Crystal; Case; Method; Remark; Result
amorphous Si3N4 film surface with NH2 and NH site densities of 4.3 and 4.3 nm⁻², respectively; "MoCl5 adsorbed on a full inhibitor layer of pivalic acid (bound by tBuCOOH + NH2* → C5H9O2* + NH3; 3.4 per nm²), less one molecule per cell,, 1.16 nm² periodic slab, gas held at 10 Pa"; transition-state theory on r2SCAN+rVV10; "not checked against measurements; one patch of a glass that a learned potential made; the slab has a lower form; with estimated vibrations"; common logarithm of the fraction of sites occupied by the intact molecule at equilibrium at 400 °C, disregarding reactions -6.8
amorphous Al2O3 surface with an OH density of 7.2 nm⁻²; "isopropoxodimethylaluminium adsorbed on a full inhibitor layer of acetic acid (bound by AcOH + OH* → C2H3O2* + H2O; 5.4 per nm²), 1.11 nm² periodic slab, gas held at 10 Pa"; transition-state theory on ωB97M-V//r2SCAN+rVV10; "not checked against measurements; one patch of a glass that a learned potential made; the reference layer relaxed to a lower form; the slab has a lower form; with estimated vibrations"; common logarithm of the fraction of sites occupied by the intact molecule at equilibrium at 250 °C, disregarding reactions -4.4
amorphous SiO2 surface with an OH density of 4.1 nm⁻²; "dichlorobis(cyclopentadienyl)hafnium adsorbed on a full inhibitor layer of (dimethylamino)trimethylsilane (bound by SiMe3(NMe2) + H* → SiC3H9* + C2H7N; 2.8 per nm²), less one molecule per cell,, 1.45 nm² periodic slab, gas held at 10 Pa"; transition-state theory on HSE06-D3(BJ)//r2SCAN+rVV10; "not checked against measurements; one patch of a glass that a learned potential made; the slab has a lower form; with estimated vibrations"; common logarithm of the fraction of sites occupied by the intact molecule at equilibrium at 250 °C, disregarding reactions -5.5
clean Cu(111); "HfI4 adsorbed on a full inhibitor layer of ethanol (bound by EtOH → C2H5O* + ½ H2; 4.7 per nm²), 1.48 nm² periodic slab, gas held at 10 Pa"; transition-state theory on rev-vdW-DF2//r2SCAN+rVV10; "not checked against measurements; with estimated vibrations"; common logarithm of the fraction of sites occupied by the intact molecule at equilibrium at 250 °C, disregarding reactions -10.9